Relaxed structures from a DFT study of these cases:
- tricarbonyl(trimethylenemethane)ruthenium adsorbed on a full inhibitor layer of 3-hexyne (bound by hexyne → C6H9* + ½ H2; 3.0 per nm²) on bare Pt(111)
- the reaction Ru(tmm)(CO)3 → Ru(tmm)(CO)2* + CO* (Ru(tmm)(CO)3 = tricarbonyl(trimethylenemethane)ruthenium) at a full inhibitor layer of 3-hexyne (bound by hexyne → C6H9* + ½ H2; 3.0 per nm²) on bare Pt(111)
- the reaction Ru(tmm)(CO)3 → C7H5O3Ru* + H* (by C-H scission; Ru(tmm)(CO)3 = tricarbonyl(trimethylenemethane)ruthenium) at a full inhibitor layer of 3-hexyne (bound by hexyne → C6H9* + ½ H2; 3.0 per nm²) on bare Pt(111)
- tricarbonyl(trimethylenemethane)ruthenium adsorbed on a full inhibitor layer of 3-hexyne (bound by hexyne → C6H9* + ½ H2; 3.0 per nm²), less one molecule per cell, on bare Pt(111)
- the reaction Ru(tmm)(CO)3 → Ru(tmm)(CO)2* + CO* (Ru(tmm)(CO)3 = tricarbonyl(trimethylenemethane)ruthenium) at a full inhibitor layer of 3-hexyne (bound by hexyne → C6H9* + ½ H2; 3.0 per nm²), less one molecule per cell, on bare Pt(111)
- the reaction Ru(tmm)(CO)3 → C7H5O3Ru* + H* (by C-H scission; Ru(tmm)(CO)3 = tricarbonyl(trimethylenemethane)ruthenium) at a full inhibitor layer of 3-hexyne (bound by hexyne → C6H9* + ½ H2; 3.0 per nm²), less one molecule per cell, on bare Pt(111)

They can include metastable forms and reference structures, such as a clean host or a free molecule. Learned potentials proposed many of the starting structures, and made any amorphous part.

A slab (C31H42O3Pt100Ru), relaxed in r2SCAN+rVV10 with the first 50 atoms held:
177
Lattice="13.878 0 0 -6.939 12.0187 0 0 0 27.5" pbc="T T F"
Pt 0 1.602 6
Pt 2.776 1.602 6
Pt 5.551 1.602 6
Pt 8.327 1.602 6
Pt 11.102 1.602 6
Pt -1.388 4.006 6
Pt 1.388 4.006 6
Pt 4.163 4.006 6
Pt 6.939 4.006 6
Pt 9.715 4.006 6
Pt -2.776 6.41 6
Pt 0 6.41 6
Pt 2.776 6.41 6
Pt 5.551 6.41 6
Pt 8.327 6.41 6
Pt -4.163 8.814 6
Pt -1.388 8.814 6
Pt 1.388 8.814 6
Pt 4.163 8.814 6
Pt 6.939 8.814 6
Pt -5.551 11.217 6
Pt -2.776 11.217 6
Pt 0 11.217 6
Pt 2.776 11.217 6
Pt 5.551 11.217 6
Pt 1.388 0.801 8.266
Pt 4.163 0.801 8.266
Pt 6.939 0.801 8.266
Pt 9.715 0.801 8.266
Pt 12.49 0.801 8.266
Pt 0 3.205 8.266
Pt 2.776 3.205 8.266
Pt 5.551 3.205 8.266
Pt 8.327 3.205 8.266
Pt 11.102 3.205 8.266
Pt -1.388 5.609 8.266
Pt 1.388 5.609 8.266
Pt 4.163 5.609 8.266
Pt 6.939 5.609 8.266
Pt 9.715 5.609 8.266
Pt -2.776 8.012 8.266
Pt 0 8.012 8.266
Pt 2.776 8.012 8.266
Pt 5.551 8.012 8.266
Pt 8.327 8.012 8.266
Pt -4.163 10.416 8.266
Pt -1.388 10.416 8.266
Pt 1.388 10.416 8.266
Pt 4.163 10.416 8.266
Pt 6.939 10.416 8.266
Pt 11.13 0.02 10.482
Pt 1.425 2.429 10.494
Pt -1.398 2.468 10.476
Pt 9.638 2.45 10.532
Pt 0.068 4.821 10.549
Pt 8.246 4.775 10.537
Pt 11.063 4.824 10.507
Pt -4.099 7.218 10.537
Pt -1.356 7.202 10.515
Pt 6.913 7.216 10.471
Pt 4.093 7.269 10.53
Pt 0.001 9.634 10.492
Pt 2.743 9.642 10.526
Pt 5.54 9.606 10.517
Pt 8.323 9.607 10.524
Pt -2.787 9.673 10.488
Pt 5.476 0.048 10.564
Pt 8.354 0.033 10.555
Pt 2.75 0.054 10.585
Pt 2.814 4.829 10.573
Pt 5.507 4.755 10.585
Pt 1.363 7.226 10.616
Pt -6.904 11.966 10.583
Pt 4.182 2.407 10.674
Pt 6.886 2.376 10.663
Pt -0.09 1.635 12.665
Pt 11.043 1.699 12.685
Pt 5.454 6.47 12.692
Pt 8.283 6.459 12.684
Pt -1.444 8.918 12.719
Pt -0.077 11.268 12.689
Pt -1.436 4.026 12.795
Pt -4.217 8.761 12.762
Pt 2.727 11.337 12.844
Pt 5.57 11.301 12.842
Pt 1.254 4.086 12.85
Pt 9.644 4.056 12.912
Pt -2.809 6.473 12.891
Pt -0.003 6.559 12.945
Pt 6.813 8.789 12.857
Pt 1.292 8.918 12.949
Pt 4.077 8.89 12.882
Pt 2.688 1.657 12.954
Pt 8.287 1.674 12.973
Pt 6.89 4.134 13.017
Pt 2.735 6.55 12.961
Pt -5.627 11.239 13.028
Pt -2.849 11.269 12.951
Pt 4.065 4.086 13.084
Pt 5.535 1.591 13.301
C -1.826 5.059 14.431
C -4.773 9.718 14.395
C 3.602 10.125 14.417
C 1.958 2.766 14.477
C 2.63 3.991 14.518
C -1.282 6.335 14.491
C -4.034 10.885 14.545
C 4.416 11.249 14.451
C 6.838 4.86 14.848
C 9.775 4.447 14.941
C 6.85 8.763 14.918
H -0.507 11.726 14.868
C 8.422 1.388 15.027
H 0.27 1.579 14.98
C 2.972 6.416 15.001
C 1.307 9.269 14.988
H 8.676 0.321 15.06
H 9.436 5.472 15.058
C 6.073 0.703 15.169
H 4.041 6.498 15.205
H 6.203 9.582 15.212
H 0.589 10.071 15.173
H 11.812 1.145 15.269
H 6.435 7.824 15.278
C 11.195 4.365 15.444
O 7.367 5.792 15.354
H -1.237 8.273 15.386
C 8.269 8.997 15.415
H 9.226 1.974 15.46
C 1.031 2.17 15.51
H 11.522 3.327 15.536
Ru 5.417 3.502 15.467
H 9.096 3.798 15.486
C 2.388 5.117 15.485
H 2.457 7.246 15.465
H 0.929 8.37 15.467
C 2.688 9.671 15.511
C 11.536 0.148 15.628
H 1.307 5.234 15.568
H 8.754 8.035 15.61
C 7.127 1.552 15.665
C -1.452 7.244 15.686
H 3.427 0.49 15.809
H 5.211 0.626 15.814
C -3.851 11.483 15.902
H -0.192 3.897 15.981
H -2.514 7.23 15.965
H 3.177 8.842 16.033
H 1.612 1.436 16.069
H 6.631 11.573 16.086
H 10.587 0.25 16.166
H -1.956 10.456 16.207
H 2.586 10.473 16.256
H -2.602 4.833 16.436
H 8.25 9.552 16.364
H -4.823 11.516 16.409
C 4.096 2.627 16.53
C 0.343 3.103 16.498
H 2.757 4.871 16.489
C 5.666 11.651 16.593
C 6.888 2.476 16.722
C 5.23 4.809 16.735
H 0.458 6.855 16.669
C -2.891 10.634 16.741
C -0.608 6.852 16.899
H 7.736 3.079 17.036
H -3.332 9.661 16.963
H 5.405 10.666 16.986
H -0.386 2.529 17.075
H 1.043 3.551 17.201
H -0.86 5.855 17.262
H 12.709 0.317 17.437
O 3.476 2.329 17.46
H 6.305 2.102 17.56
O 5.143 5.611 17.557
H -0.776 7.56 17.714
H -2.667 11.133 17.686

A slab (C31H42O3Pt100Ru), relaxed in r2SCAN+rVV10 with the first 50 atoms held:
177
Lattice="13.878 0 0 -6.939 12.0187 0 0 0 27.5" pbc="T T F"
Pt 0 1.602 6
Pt 2.776 1.602 6
Pt 5.551 1.602 6
Pt 8.327 1.602 6
Pt 11.102 1.602 6
Pt -1.388 4.006 6
Pt 1.388 4.006 6
Pt 4.163 4.006 6
Pt 6.939 4.006 6
Pt 9.715 4.006 6
Pt -2.776 6.41 6
Pt 0 6.41 6
Pt 2.776 6.41 6
Pt 5.551 6.41 6
Pt 8.327 6.41 6
Pt -4.163 8.814 6
Pt -1.388 8.814 6
Pt 1.388 8.814 6
Pt 4.163 8.814 6
Pt 6.939 8.814 6
Pt -5.551 11.217 6
Pt -2.776 11.217 6
Pt 0 11.217 6
Pt 2.776 11.217 6
Pt 5.551 11.217 6
Pt 1.388 0.801 8.266
Pt 4.163 0.801 8.266
Pt 6.939 0.801 8.266
Pt 9.715 0.801 8.266
Pt 12.49 0.801 8.266
Pt 0 3.205 8.266
Pt 2.776 3.205 8.266
Pt 5.551 3.205 8.266
Pt 8.327 3.205 8.266
Pt 11.102 3.205 8.266
Pt -1.388 5.609 8.266
Pt 1.388 5.609 8.266
Pt 4.163 5.609 8.266
Pt 6.939 5.609 8.266
Pt 9.715 5.609 8.266
Pt -2.776 8.012 8.266
Pt 0 8.012 8.266
Pt 2.776 8.012 8.266
Pt 5.551 8.012 8.266
Pt 8.327 8.012 8.266
Pt -4.163 10.416 8.266
Pt -1.388 10.416 8.266
Pt 1.388 10.416 8.266
Pt 4.163 10.416 8.266
Pt 6.939 10.416 8.266
Pt 2.744 0.028 10.53
Pt 1.39 2.427 10.484
Pt 9.623 2.41 10.533
Pt 12.45 2.463 10.478
Pt 2.781 4.834 10.521
Pt 11.048 4.821 10.525
Pt -1.36 7.169 10.518
Pt 4.111 7.238 10.533
Pt 6.948 7.185 10.49
Pt -2.786 9.634 10.499
Pt 0.008 9.602 10.504
Pt 2.744 9.611 10.528
Pt 5.557 9.566 10.509
Pt 8.335 9.568 10.53
Pt 4.169 12.008 10.468
Pt 6.928 11.974 10.506
Pt 5.502 0.01 10.587
Pt 8.348 0.007 10.6
Pt 6.908 2.348 10.628
Pt 4.177 2.374 10.567
Pt 5.536 4.736 10.567
Pt 0.04 4.799 10.588
Pt 8.27 4.76 10.566
Pt 1.366 7.202 10.632
Pt -4.101 7.234 10.656
Pt -0.123 1.584 12.665
Pt 11.019 1.602 12.672
Pt 5.488 6.419 12.705
Pt -1.406 8.824 12.707
Pt 2.598 1.542 12.827
Pt -1.494 3.96 12.835
Pt 4.054 4.042 12.826
Pt 8.269 6.361 12.763
Pt -5.656 11.171 12.802
Pt -0.076 11.192 12.756
Pt 5.555 11.23 12.785
Pt 9.606 3.946 12.906
Pt 1.238 4.036 12.909
Pt 6.848 8.724 12.89
Pt 4.114 8.823 12.857
Pt -2.841 11.177 12.89
Pt 2.738 11.235 12.864
Pt -2.834 6.423 12.954
Pt 0.017 6.48 12.965
Pt 2.752 6.476 12.985
Pt -4.211 8.737 12.988
Pt 1.334 8.844 12.979
Pt 8.214 1.533 13.089
Pt 5.362 1.572 13.095
Pt 6.827 4.023 13.062
C 2.096 2.65 14.424
C 2.8 3.85 14.386
C -1.958 5.092 14.417
C 3.728 10.056 14.438
C -4.996 10.182 14.407
C -1.197 6.251 14.522
C -3.616 10.308 14.528
C 4.615 11.108 14.504
C 9.921 3.71 14.928
C 8.248 1.158 15.034
C 4.959 1.492 15.042
C 6.624 4.414 14.984
C 3.048 6.27 15.02
C 6.971 8.656 14.955
C 1.464 9.222 15.011
H 10.197 2.666 15.076
H -1.02 9.732 15.057
H -0.666 2.595 15.247
H 4.022 6.71 15.241
H 7.372 7.67 15.187
H 0.883 10.128 15.163
H 12.96 0.327 15.431
H 8.966 3.88 15.407
H 5.965 8.73 15.371
H 1.256 1.035 15.529
Ru 6.683 2.412 15.53
C 10.989 4.617 15.482
C 2.982 4.824 15.499
H 2.265 6.866 15.483
H 0.994 8.396 15.541
C 2.87 9.483 15.515
C 7.903 9.752 15.461
H 11.332 0.903 15.564
O 6.548 5.436 15.572
H -0.823 8.053 15.57
C 5.001 12.015 15.638
O 8.975 0.482 15.68
O 4.053 1.054 15.657
C 1.405 2.11 15.655
H -1.17 11.325 15.723
C -1.201 7.065 15.779
H 7.332 10.64 15.752
H 3.346 8.57 15.881
C -2.948 10.105 15.858
C -1.455 10.29 15.885
C 0.089 2.789 16.012
H 3.918 4.558 15.997
H 10.534 5.498 15.95
H 0.205 3.87 16.076
H -2.24 7.189 16.104
H 2.181 4.687 16.236
H -3.213 9.099 16.204
H -2.318 4.099 16.266
H 8.434 9.408 16.359
H 2.813 10.177 16.357
H 2.112 2.227 16.484
H 0.636 6.24 16.594
H -3.435 10.803 16.55
H -1.018 9.946 16.825
C -0.389 6.438 16.912
H -0.278 2.419 16.975
H 5.288 10.417 17.1
C 4.918 11.443 17.054
C 6.582 1.072 17.326
C 7.912 3.076 17.302
C 5.511 3.205 17.28
H -0.823 5.499 17.257
H 7.459 0.446 17.423
H 5.618 0.593 17.437
H 8.826 2.502 17.399
H 4.543 2.731 17.381
H 7.993 4.153 17.378
H 5.548 4.284 17.363
H 3.901 11.461 17.443
C 6.674 2.458 17.624
H 12.476 0.031 17.72
H -0.352 7.124 17.762

A slab (C24H36Pt100), relaxed in r2SCAN+rVV10 with the first 50 atoms held:
160
Lattice="13.878 0 0 -6.939 12.0187 0 0 0 25" pbc="T T F"
Pt 0 1.602 6
Pt 2.776 1.602 6
Pt 5.551 1.602 6
Pt 8.327 1.602 6
Pt 11.102 1.602 6
Pt -1.388 4.006 6
Pt 1.388 4.006 6
Pt 4.163 4.006 6
Pt 6.939 4.006 6
Pt 9.715 4.006 6
Pt -2.776 6.41 6
Pt 0 6.41 6
Pt 2.776 6.41 6
Pt 5.551 6.41 6
Pt 8.327 6.41 6
Pt -4.163 8.814 6
Pt -1.388 8.814 6
Pt 1.388 8.814 6
Pt 4.163 8.814 6
Pt 6.939 8.814 6
Pt -5.551 11.217 6
Pt -2.776 11.217 6
Pt 0 11.217 6
Pt 2.776 11.217 6
Pt 5.551 11.217 6
Pt 1.388 0.801 8.266
Pt 4.163 0.801 8.266
Pt 6.939 0.801 8.266
Pt 9.715 0.801 8.266
Pt 12.49 0.801 8.266
Pt 0 3.205 8.266
Pt 2.776 3.205 8.266
Pt 5.551 3.205 8.266
Pt 8.327 3.205 8.266
Pt 11.102 3.205 8.266
Pt -1.388 5.609 8.266
Pt 1.388 5.609 8.266
Pt 4.163 5.609 8.266
Pt 6.939 5.609 8.266
Pt 9.715 5.609 8.266
Pt -2.776 8.012 8.266
Pt 0 8.012 8.266
Pt 2.776 8.012 8.266
Pt 5.551 8.012 8.266
Pt 8.327 8.012 8.266
Pt -4.163 10.416 8.266
Pt -1.388 10.416 8.266
Pt 1.388 10.416 8.266
Pt 4.163 10.416 8.266
Pt 6.939 10.416 8.266
Pt 1.383 2.428 10.512
Pt 4.135 2.415 10.505
Pt 6.912 2.386 10.479
Pt 9.683 2.445 10.494
Pt -1.395 2.462 10.5
Pt -2.788 4.835 10.539
Pt 5.491 4.822 10.511
Pt 8.306 4.825 10.506
Pt 2.757 4.858 10.546
Pt -1.368 7.185 10.536
Pt 6.923 7.228 10.504
Pt -2.802 9.639 10.499
Pt 0.001 9.596 10.517
Pt 8.313 9.605 10.539
Pt -1.44 12.002 10.524
Pt 1.428 11.995 10.549
Pt 4.18 12.016 10.494
Pt 2.735 0.033 10.554
Pt 0.051 4.806 10.619
Pt -4.118 7.231 10.603
Pt 4.101 7.267 10.57
Pt 2.749 9.61 10.55
Pt 5.542 9.595 10.555
Pt 6.934 11.974 10.575
Pt 1.357 7.208 10.655
Pt -0.09 1.621 12.726
Pt 11.024 1.679 12.693
Pt -1.457 8.884 12.725
Pt 2.7 1.591 12.848
Pt 8.234 1.639 12.778
Pt 5.518 1.65 12.772
Pt 6.853 4.027 12.76
Pt 4.141 4.055 12.831
Pt 5.496 6.435 12.763
Pt 8.217 6.398 12.771
Pt -0.057 11.283 12.754
Pt -1.468 4.006 12.869
Pt 9.56 3.988 12.895
Pt -2.912 6.456 12.947
Pt -4.258 8.791 12.857
Pt 4.08 8.848 12.909
Pt -5.654 11.216 12.934
Pt -2.769 11.29 12.914
Pt 2.678 11.32 12.907
Pt 5.529 11.29 12.886
Pt 1.304 4.057 12.979
Pt -0.059 6.484 13.006
Pt 2.736 6.492 13.016
Pt 6.838 8.782 12.95
Pt 1.264 8.858 12.977
C 2.943 3.878 14.422
C -2.061 5.091 14.438
C -4.724 10.044 14.418
C 3.559 10.056 14.439
C 4.278 11.25 14.44
C 2.268 2.664 14.473
C -1.39 6.315 14.513
C -3.585 10.831 14.621
C 9.571 4.042 14.957
C 7.024 8.756 15.01
C 1.277 9.192 15.017
C 3.032 6.308 15.053
H 11.505 1.199 15.219
H 8.813 4.779 15.229
H 0.583 10.02 15.189
H 9.26 3.062 15.324
H 3.923 6.886 15.302
H 7.002 7.706 15.308
H -0.446 2.566 15.375
H 6.126 9.246 15.39
C 10.947 4.455 15.484
C 3.164 4.86 15.525
H 2.159 6.778 15.5
H -1.159 8.22 15.459
H 0.888 8.3 15.5
C 8.296 9.456 15.508
C 2.669 9.554 15.531
H -1.08 11.891 15.497
C 11.288 0.193 15.595
H 1.434 1.035 15.563
H 4.673 1.158 15.613
C 1.625 2.1 15.716
C -1.463 7.206 15.726
H 11.485 3.577 15.859
H 4.176 4.68 15.909
H -2.513 7.273 16.037
H 3.149 8.682 15.984
C -3.077 11.202 15.973
C 4.981 0.207 16.055
H 10.306 0.242 16.08
C 0.323 2.786 16.12
H -4.96 8.743 16.068
H 6.401 11.791 16.103
H 0.429 3.872 16.158
H -5.849 10.255 16.214
H 2.468 4.657 16.349
H 10.829 5.14 16.334
H 2.591 10.313 16.321
H -2.758 10.25 16.427
H 2.365 2.189 16.523
H 0.414 6.491 16.558
H -3.94 11.519 16.576
C 5.425 11.789 16.593
C -0.616 6.66 16.877
H 5.236 10.783 16.975
H 5.269 0.378 17.095
H -0.011 2.428 17.097
H -1.007 5.705 17.233
H 12.397 0.458 17.44
H -0.605 7.359 17.715

A slab (C31H42O3Pt100Ru), relaxed in r2SCAN+rVV10 with the first 50 atoms held:
177
Lattice="13.878 0 0 -6.939 12.0187 0 0 0 27.5" pbc="T T F"
Pt 0 1.602 6
Pt 2.776 1.602 6
Pt 5.551 1.602 6
Pt 8.327 1.602 6
Pt 11.102 1.602 6
Pt -1.388 4.006 6
Pt 1.388 4.006 6
Pt 4.163 4.006 6
Pt 6.939 4.006 6
Pt 9.715 4.006 6
Pt -2.776 6.41 6
Pt 0 6.41 6
Pt 2.776 6.41 6
Pt 5.551 6.41 6
Pt 8.327 6.41 6
Pt -4.163 8.814 6
Pt -1.388 8.814 6
Pt 1.388 8.814 6
Pt 4.163 8.814 6
Pt 6.939 8.814 6
Pt -5.551 11.217 6
Pt -2.776 11.217 6
Pt 0 11.217 6
Pt 2.776 11.217 6
Pt 5.551 11.217 6
Pt 1.388 0.801 8.266
Pt 4.163 0.801 8.266
Pt 6.939 0.801 8.266
Pt 9.715 0.801 8.266
Pt 12.49 0.801 8.266
Pt 0 3.205 8.266
Pt 2.776 3.205 8.266
Pt 5.551 3.205 8.266
Pt 8.327 3.205 8.266
Pt 11.102 3.205 8.266
Pt -1.388 5.609 8.266
Pt 1.388 5.609 8.266
Pt 4.163 5.609 8.266
Pt 6.939 5.609 8.266
Pt 9.715 5.609 8.266
Pt -2.776 8.012 8.266
Pt 0 8.012 8.266
Pt 2.776 8.012 8.266
Pt 5.551 8.012 8.266
Pt 8.327 8.012 8.266
Pt -4.163 10.416 8.266
Pt -1.388 10.416 8.266
Pt 1.388 10.416 8.266
Pt 4.163 10.416 8.266
Pt 6.939 10.416 8.266
Pt 2.76 0.024 10.522
Pt 1.4 2.42 10.475
Pt 12.457 2.45 10.471
Pt 2.794 4.831 10.534
Pt 11.049 4.818 10.519
Pt -1.372 7.163 10.52
Pt 6.947 7.192 10.523
Pt -2.79 9.613 10.497
Pt 0.011 9.597 10.499
Pt 2.758 9.6 10.528
Pt 5.564 9.567 10.515
Pt 8.338 9.561 10.537
Pt 4.168 12.012 10.47
Pt 6.933 11.968 10.501
Pt 5.518 0.01 10.571
Pt 8.362 0.014 10.606
Pt 4.187 2.388 10.564
Pt 6.917 2.376 10.64
Pt 9.623 2.426 10.556
Pt 0.053 4.801 10.569
Pt 5.528 4.767 10.568
Pt 8.271 4.796 10.555
Pt 1.378 7.201 10.625
Pt 4.145 7.224 10.561
Pt -4.126 7.216 10.701
Pt -0.096 1.579 12.659
Pt 11.037 1.621 12.691
Pt -1.4 8.802 12.709
Pt -0.053 11.17 12.743
Pt 2.633 1.54 12.815
Pt -1.457 3.954 12.781
Pt 5.502 6.413 12.822
Pt -5.63 11.19 12.785
Pt 5.554 11.245 12.782
Pt 1.266 4.015 12.882
Pt 4.071 4.042 12.869
Pt 9.627 3.956 12.895
Pt 8.278 6.377 12.898
Pt 4.122 8.811 12.859
Pt 6.854 8.792 12.92
Pt -2.811 11.151 12.866
Pt 2.753 11.241 12.873
Pt 5.385 1.554 13.024
Pt 6.841 3.952 13.042
Pt -2.823 6.404 12.99
Pt 0.017 6.465 12.963
Pt 2.755 6.472 12.98
Pt -4.208 8.736 13.024
Pt 1.339 8.831 12.972
Pt 8.24 1.531 13.123
C 6.843 5.652 14.214
C 2.154 2.608 14.435
C 2.785 3.848 14.402
C -1.874 4.986 14.419
C 3.716 10.032 14.434
C -4.964 10.257 14.413
C -1.205 6.197 14.528
C -3.58 10.304 14.526
C 4.551 11.128 14.477
C 9.76 4.12 14.938
C 5.011 1.379 14.97
C 3.018 6.27 15.02
C 6.949 8.843 14.991
C 1.456 9.209 15.005
C 8.247 1.092 15.079
H -0.981 9.746 15.076
H 0.891 10.126 15.148
H -0.559 2.408 15.165
H 9.139 4.971 15.207
H 4.049 6.561 15.237
Ru 6.704 2.351 15.292
H 9.327 3.216 15.34
H 7.321 7.868 15.284
H 12.886 0.339 15.411
O 6.819 5.783 15.407
H 5.94 8.967 15.384
H 11.27 0.951 15.5
C 11.167 4.319 15.456
C 2.725 4.862 15.497
H 2.337 6.974 15.486
H 0.959 8.395 15.532
C 2.863 9.459 15.514
C 7.91 9.921 15.473
C 11.857 0.033 15.607
O 4.121 0.949 15.613
H 1.422 0.955 15.554
H -0.996 8.024 15.578
C 1.495 2.039 15.667
H 11.618 3.352 15.688
H 7.375 10.845 15.716
O 8.921 0.409 15.767
C -1.266 7 15.793
H -1.138 11.294 15.848
H 1.721 4.817 15.925
H 3.345 8.547 15.873
C -2.927 10.071 15.863
C -1.433 10.253 15.928
C 0.127 2.618 15.988
H 0.155 3.7 16.107
H -2.311 7.016 16.128
H -3.195 9.054 16.174
H 3.412 4.584 16.301
H -2.727 4.901 16.388
H -5.466 9.592 16.393
H 2.808 10.147 16.36
H 2.18 2.22 16.504
H 0.666 6.448 16.617
H -3.424 10.747 16.568
H 5.519 4.467 16.679
C 5.456 3.396 16.816
H -0.27 2.179 16.907
H 4.479 2.946 16.923
H 7.914 4.339 16.917
C -0.382 6.463 16.916
H -1.016 9.844 16.852
C 7.83 3.269 17.044
C 4.815 11.515 17.034
H 5.208 10.499 17.113
H -0.664 5.451 17.211
C 6.508 1.292 17.283
H 8.726 2.716 17.3
H 5.55 0.806 17.397
C 6.574 2.707 17.362
H 3.791 11.522 17.403
H 7.388 0.708 17.519
H 12.346 0.133 17.695
H -0.468 7.105 17.796

A slab (C31H42O3Pt100Ru), relaxed in r2SCAN+rVV10 with the first 50 atoms held:
177
Lattice="13.878 0 0 -6.939 12.0187 0 0 0 27.5" pbc="T T F"
Pt 0 1.602 6
Pt 2.776 1.602 6
Pt 5.551 1.602 6
Pt 8.327 1.602 6
Pt 11.102 1.602 6
Pt -1.388 4.006 6
Pt 1.388 4.006 6
Pt 4.163 4.006 6
Pt 6.939 4.006 6
Pt 9.715 4.006 6
Pt -2.776 6.41 6
Pt 0 6.41 6
Pt 2.776 6.41 6
Pt 5.551 6.41 6
Pt 8.327 6.41 6
Pt -4.163 8.814 6
Pt -1.388 8.814 6
Pt 1.388 8.814 6
Pt 4.163 8.814 6
Pt 6.939 8.814 6
Pt -5.551 11.217 6
Pt -2.776 11.217 6
Pt 0 11.217 6
Pt 2.776 11.217 6
Pt 5.551 11.217 6
Pt 1.388 0.801 8.266
Pt 4.163 0.801 8.266
Pt 6.939 0.801 8.266
Pt 9.715 0.801 8.266
Pt 12.49 0.801 8.266
Pt 0 3.205 8.266
Pt 2.776 3.205 8.266
Pt 5.551 3.205 8.266
Pt 8.327 3.205 8.266
Pt 11.102 3.205 8.266
Pt -1.388 5.609 8.266
Pt 1.388 5.609 8.266
Pt 4.163 5.609 8.266
Pt 6.939 5.609 8.266
Pt 9.715 5.609 8.266
Pt -2.776 8.012 8.266
Pt 0 8.012 8.266
Pt 2.776 8.012 8.266
Pt 5.551 8.012 8.266
Pt 8.327 8.012 8.266
Pt -4.163 10.416 8.266
Pt -1.388 10.416 8.266
Pt 1.388 10.416 8.266
Pt 4.163 10.416 8.266
Pt 6.939 10.416 8.266
Pt 2.761 0.023 10.522
Pt 1.4 2.419 10.474
Pt 12.456 2.45 10.471
Pt 2.795 4.83 10.534
Pt 11.05 4.817 10.519
Pt -1.37 7.162 10.519
Pt 6.949 7.191 10.522
Pt -2.788 9.613 10.496
Pt 0.013 9.596 10.498
Pt 2.759 9.6 10.528
Pt 5.565 9.567 10.515
Pt 8.34 9.561 10.536
Pt 4.169 12.012 10.47
Pt 6.934 11.968 10.501
Pt 5.519 0.01 10.571
Pt 8.362 0.014 10.606
Pt 4.188 2.389 10.564
Pt 6.917 2.376 10.638
Pt 9.624 2.424 10.556
Pt 0.052 4.801 10.568
Pt 5.529 4.767 10.568
Pt 8.272 4.795 10.556
Pt 1.38 7.2 10.625
Pt 4.146 7.225 10.56
Pt -4.124 7.215 10.7
Pt -0.094 1.579 12.657
Pt 11.038 1.618 12.691
Pt -1.397 8.801 12.707
Pt -0.051 11.168 12.743
Pt 2.636 1.539 12.814
Pt -1.457 3.953 12.784
Pt 5.505 6.414 12.818
Pt -5.628 11.189 12.784
Pt 5.557 11.245 12.782
Pt 1.267 4.013 12.877
Pt 4.07 4.043 12.872
Pt 9.631 3.952 12.896
Pt 8.283 6.375 12.896
Pt 4.125 8.813 12.858
Pt 6.857 8.792 12.917
Pt -2.808 11.149 12.866
Pt 2.752 11.24 12.872
Pt 5.387 1.553 13.021
Pt 6.842 3.951 13.039
Pt -2.82 6.403 12.988
Pt 0.022 6.464 12.96
Pt 2.759 6.473 12.983
Pt -4.206 8.735 13.022
Pt 1.342 8.831 12.972
Pt 8.24 1.53 13.123
C 6.848 5.652 14.21
C 2.153 2.603 14.434
C 2.777 3.847 14.402
C -1.873 4.994 14.419
C 3.717 10.038 14.431
C -4.961 10.254 14.411
C -1.198 6.202 14.526
C -3.577 10.303 14.525
C 4.557 11.131 14.477
C 9.768 4.1 14.941
C 5.012 1.375 14.965
C 3.032 6.265 15.022
C 6.947 8.845 14.987
C 1.461 9.204 15.006
C 8.24 1.093 15.083
H -0.976 9.767 15.075
H -0.556 2.428 15.173
H 9.122 4.931 15.215
H 4.072 6.523 15.233
H 0.889 10.116 15.153
Ru 6.701 2.355 15.287
H 9.361 3.181 15.337
H 7.309 7.867 15.283
H 12.887 0.35 15.408
O 6.822 5.788 15.403
H 5.937 8.977 15.378
H 1.414 0.945 15.54
H 11.264 0.945 15.513
C 11.169 4.334 15.459
C 2.697 4.866 15.493
H 2.376 6.986 15.496
H 0.972 8.384 15.531
C 2.867 9.464 15.513
C 7.914 9.916 15.471
C 11.863 0.032 15.609
O 4.122 0.943 15.607
H -0.986 8.033 15.567
C 1.495 2.027 15.664
H 11.636 3.381 15.715
H 7.385 10.841 15.722
O 8.913 0.41 15.771
C -1.26 7.011 15.787
H 1.674 4.843 15.874
H 3.356 8.557 15.876
C -2.925 10.068 15.863
C -1.432 10.256 15.935
H -1.142 11.3 15.875
C 0.132 2.61 16
H -2.306 7.032 16.117
H 0.171 3.688 16.151
H -3.19 9.049 16.169
H 3.342 4.577 16.328
H -2.741 4.935 16.379
H -5.46 9.579 16.387
H 2.807 10.156 16.355
H 2.185 2.194 16.499
H 0.669 6.476 16.632
H -3.428 10.739 16.569
H 5.499 4.478 16.65
C 5.44 3.407 16.798
H -0.267 2.151 16.908
H 4.464 2.954 16.904
H 7.899 4.355 16.904
C -0.383 6.476 16.917
H -1.016 9.833 16.852
C 7.816 3.286 17.035
C 4.834 11.502 17.033
H 5.23 10.486 17.1
H -0.657 5.458 17.199
C 6.497 1.31 17.285
H 8.71 2.736 17.304
H 5.54 0.821 17.398
C 6.558 2.726 17.353
H 3.814 11.502 17.41
H 7.379 0.732 17.529
H 12.369 0.115 17.695
H -0.49 7.11 17.8
